Calculated properties

| Crystal | Case | Method | Remark | Result |
|---|---|---|---|---|
| missing oxygen atom in amorphous In-Ga oxide with an In-to-Ga atomic ratio of 1:5 | simulation cell of 180 atoms, sample ID 7 | r2SCAN meta-GGA | a learned potential made the glass; not checked against measurements | long-range diffusion barrier relative to the most stable site, q = +2 1.37 eV |
| missing oxygen atom in amorphous In-Ga-Zn oxide with In, Ga and Zn in the atomic ratio 1:3:6 | simulation cell of 154 atoms, sample ID 8 | HSE06 (relaxed in HSE06) | a learned potential made the glass; not checked against measurements | long-range diffusion barrier relative to the most stable site, q = +2 1.08 eV |
| interstitial H in amorphous In-Ga-Zn-O with an In:Ga:Zn atomic ratio of 1:2:1 | simulation cell of 171 atoms, sample ID 5 | r2SCAN meta-GGA | a learned potential made the glass; the activation energy is too high, to judge by measurements | long-range diffusion barrier relative to the most stable site, q = +1 1.12 eV |
| interstitial H in amorphous In-Ga-Zn-O with an In:Ga:Zn atomic ratio of 4:1:1 | simulation cell of 174 atoms, sample ID 4 | HISS | a learned potential made the glass; the activation energy is too high, to judge by measurements | long-range diffusion barrier relative to the most stable site, q = +1 1.62 eV |
| V_O in low-density a-InGaZnO₄ (5.24 g/cm³) | averaged over samples | DD-PBE0 | a learned potential made the glass; not checked against measurements | long-range diffusion barrier relative to the most stable site, q = +2 1.76 eV |
| interstitial H in amorphous In-Ga-Zn-O with an In:Ga:Zn atomic ratio of 2:2:1 | simulation cell of 168 atoms, sample ID 8 | HISS | a learned potential made the glass; the activation energy is too high, to judge by measurements | long-range diffusion barrier relative to the most stable site, q = +1 1.34 eV |
| H interstitial in amorphous In-Zn-O (In:Zn = 1:2) | averaged over samples | r2SCAN meta-GGA | a learned potential made the glass; the activation energy is too high, to judge by measurements | long-range diffusion barrier relative to the most stable site, q = +1 1.32 eV |
| H interstitial in amorphous In-Zn-O (In:Zn = 2:1) | simulation cell of 168 atoms, sample ID 1 | HSE06 hybrid DFT | a learned potential made the glass; the activation energy is too high, to judge by measurements | long-range diffusion barrier relative to the most stable site, q = +1 1.35 eV |